First-principles data

When an O vacancy near the interface of amorphous HfO2 on amorphous InGaZnO4 (4.0 Å into the amorphous InGaZnO4 from interface 1, at a site bonded to 3 Ga) is calculated with TASK (remark: one site in one model; a metastable level in HSE06; not converged with the cell's size; the same calculation in HSE06 missed its lab check), the transition level above valence band of amorphous InGaZnO4 (+1/0) is 1.39 eV.